formula, symmetry, method, net magnetic moment μ [Bohr magnetons per atom]
AlTi36N40, "P4, #75", r2SCAN, 0.00
BaSrPt, "F-43m, #216", r2SCAN+rVV10, 0.00